| Formula | Symmetry | Case | Functional | Remark | Result |
|---|---|---|---|---|---|
| zincblende BP | F-43m, no. 216 | N_{i}, chemical potentials referenced to the elemental phases | HSE06 | a lower state may be missing; not checked against measurements | formation energy with Fermi level in mid gap 3.80 eV; most stable charge with Fermi level in mid gap 1 e; formation energy with Fermi level at valence band top (charge +1) 2.82 eV; formation energy with Fermi level at valence band top (charge -1) 5.09 eV |
| m-HfO2 | - | In_{Hf}, chemical potentials referenced to the elemental phases | HSE06 | a hybrid suits this metal reservoir poorly; not checked against measurements | formation energy with Fermi level in mid gap 6.54 eV; most stable charge with Fermi level in mid gap -1 e; formation energy with Fermi level at valence band top (charge +2) 7.25 eV; formation energy with Fermi level at valence band top (charge +1) 7.46 eV; formation energy with Fermi level at valence band top (charge -1) 9.38 eV |
| ordered inverse spinel Zn2SnO4 | P4_122, no. 91 | Mg_{i}, chemical potentials referenced to the elemental phases | r²SCAN with HSE06 band edges | a lower state may be missing; the guest may have taken a host atom's site; not checked against measurements | formation energy with Fermi level in mid gap -3.33 eV; most stable charge with Fermi level in mid gap 2 e |
| As2Se3 | C2/m, no. 12 | Si_{Se}, 4i Wyckoff site, 3 As neighbours, mean distance 2.64 Å, chemical potentials set to the elemental phases | r²SCAN+rVV10 with HSE06 band edges | not checked against measurements | formation energy with Fermi level in mid gap 1.31 eV; most stable charge with Fermi level in mid gap -2 e |
| zincblende InAs | F-43m, no. 216 | C_{i}, chemical potentials referenced to the elemental phases | rev-vdW-DF2 with HSE06 band edges | a lower state may be missing; not checked against measurements | formation energy with Fermi level in mid gap 4.54 eV; most stable charge with Fermi level in mid gap 1 e |
| α-quartz SiO2 | - | Sn_{Si}, chemical potentials referenced to the elemental phases | rev-vdW-DF2 with HSE06 band edges | not converged with the cell's size; not checked against measurements | formation energy with Fermi level in mid gap 4.77 eV; most stable charge with Fermi level in mid gap 0.00 e |
| zincblende AlSb | - | O_{Sb}, chemical potentials referenced to the elemental phases | HSE06 | not checked against measurements | formation energy with Fermi level in mid gap -1.21 eV; most stable charge with Fermi level in mid gap -1 e; formation energy with Fermi level at valence band top (charge +1) -1.78 eV; formation energy with Fermi level at valence band top (charge -1) -0.33 eV |
| α-AlF3 | - | Ta_{i}, chemical potentials referenced to the elemental phases | HSE06 | a lower state may be missing; a hybrid suits this metal reservoir poorly; not checked against measurements | formation energy with Fermi level in mid gap 5.97 eV; most stable charge with Fermi level in mid gap 2 e; formation energy with Fermi level at valence band top (charge +4) -12.63 eV; formation energy with Fermi level at valence band top (charge +3) -9.30 eV; formation energy with Fermi level at valence band top (charge +2) -4.57 eV; formation energy with Fermi level at valence band top (charge +1) 1.65 eV |
| α-GeTe | - | Br_{Te}, chemical potentials referenced to the elemental phases | rev-vdW-DF2 with HSE06 band edges | not checked against measurements | formation energy with Fermi level in mid gap 0.09 eV; most stable charge with Fermi level in mid gap 1 e |
| rutile (TiO2) | - | Co_{i}, chemical potentials referenced to the elemental phases | rev-vdW-DF2 with HSE06 band edges | a lower state may be missing; not checked against measurements | formation energy with Fermi level in mid gap -0.73 eV; most stable charge with Fermi level in mid gap 3 e |
| diamond-cubic Ge | Fd-3m | interstitial Pd, with the pure elements as reservoirs | HSE06 | an unsure finite-size correction; a lower state may be missing; a hybrid suits this metal reservoir poorly; not checked against measurements | formation energy with Fermi level in mid gap 0.82 eV; most stable charge with Fermi level in mid gap 0.00 e; formation energy with Fermi level at valence band top (charge 0) 0.82 eV |
| ZnInGaO4 | R3m, no. 160 | Pt_{Ga}, chemical potentials referenced to the elemental phases | r²SCAN with HSE06 band edges | not checked against measurements | formation energy with Fermi level in mid gap 5.70 eV; most stable charge with Fermi level in mid gap 0.00 e |
| zincblende ZnSe | - | N_{Se}, chemical potentials referenced to the elemental phases | rev-vdW-DF2 with HSE06 band edges | not checked against measurements | formation energy with Fermi level in mid gap 1.97 eV; most stable charge with Fermi level in mid gap -1 e |
| GeAsSe | Pnna, no. 52 | O_{Se}, chemical potentials referenced to the elemental phases | rev-vdW-DF2 with HSE06 band edges | not checked against measurements | formation energy with Fermi level in mid gap -1.61 eV; most stable charge with Fermi level in mid gap 0.00 e |
| α-SnO | P4/nmm, no. 129 | P_{O}, chemical potentials referenced to the elemental phases | rev-vdW-DF2 with HSE06 band edges | an unsure finite-size correction; not converged with the cell's size; not checked against measurements | formation energy with Fermi level in mid gap 4.97 eV; most stable charge with Fermi level in mid gap -1 e |
| CuAu-ordered Ga0.5Al0.5As | - | N_{i}, atomically ordered alloy, each species in equilibrium with its pure elemental phase | r²SCAN with HSE06 band edges | a lower state may be missing; not checked against measurements | formation energy with Fermi level in mid gap 1.77 eV; most stable charge with Fermi level in mid gap 0.00 e |
| diamond cubic Si | Fd-3m, no. 227 | Co_{i}, chemical potentials referenced to the elemental phases | r²SCAN with HSE06 band edges | a lower state may be missing | formation energy with Fermi level in mid gap 1.27 eV; most stable charge with Fermi level in mid gap 1 e |
| GaAl7N8 | Cm | Zr on Ga's site, an ordered alloy, with the pure elements as reservoirs | rev-vdW-DF2 with HSE06 band edges | not checked against measurements | formation energy with Fermi level in mid gap -0.93 eV; most stable charge with Fermi level in mid gap 1 e |
| ordered In0.125Al0.875N | Cm, no. 8 | Mg_{Al}, ordered compound, not a random alloy, Wyckoff site 2a, 4 × N at d_avg = 1.91 Å, Δμi = 0 for every element i (relative to the pure element) | r²SCAN with HSE06 band edges | not checked against measurements | formation energy with Fermi level in mid gap 1.90 eV; most stable charge with Fermi level in mid gap -1 e |
| cubic Y2O3 | Ia-3 | interstitial Na, with the pure elements as reservoirs | rev-vdW-DF2 with HSE06 band edges | a lower state may be missing; not checked against measurements | formation energy with Fermi level in mid gap 0.75 eV; most stable charge with Fermi level in mid gap 1 e |
| YAl3N4 | Cm | interstitial Co, an ordered alloy, with the pure elements as reservoirs | HSE06 | a lower state may be missing; a hybrid suits this metal reservoir poorly; not checked against measurements | formation energy with Fermi level in mid gap 1.38 eV; most stable charge with Fermi level in mid gap 1 e; formation energy with Fermi level at valence band top (charge +3) -2.45 eV; formation energy with Fermi level at valence band top (charge +2) -1.67 eV; formation energy with Fermi level at valence band top (charge +1) -0.49 eV; formation energy with Fermi level at valence band top (charge 0) 2.30 eV |
| Pb2ZrTiO6 | R3m, no. 160 | Al_{i}, chemical potentials referenced to the elemental phases | HSE06 | a lower state may be missing; not checked against measurements | formation energy with Fermi level in mid gap -2.52 eV; most stable charge with Fermi level in mid gap 3 e; formation energy with Fermi level at valence band top (charge +3) -8.41 eV; formation energy with Fermi level at valence band top (charge +2) -5.14 eV |
| bixbyite In2O3 | Ia-3 | interstitial C, with the pure elements as reservoirs | rev-vdW-DF2 with HSE06 band edges | a lower state may be missing; an unsure finite-size correction; not checked against measurements | formation energy with Fermi level in mid gap -0.43 eV; most stable charge with Fermi level in mid gap 4 e |
| cuprite Cu2O | - | F_{i}, chemical potentials referenced to the elemental phases | rev-vdW-DF2 with HSE06 band edges | a lower state may be missing; not checked against measurements | formation energy with Fermi level in mid gap -1.70 eV; most stable charge with Fermi level in mid gap -1 e |